Q: What does r2SCAN+rVV10 give for orthorhombic CaTiO3 (Pnma)?
A: The conduction-band density of states effective mass is 1.63 mₑ, the hole DOS mass is 6.09 mₑ, the minimum energy separation to the next conduction band for states near the CBM is 0.00 eV, the electron effective mass in the lightest direction is 0.74 mₑ, the effective electron mass m_n* in the direction of largest mass is 1.09 mₑ and the magnitude of the exchange splitting of the conduction band edge is 0.00 eV.

Q: What does r2SCAN+rVV10 give for Si3Te2S (P-3m1, #164)?
A: The shear modulus is 44 GPa and the Young's modulus E is 107 GPa.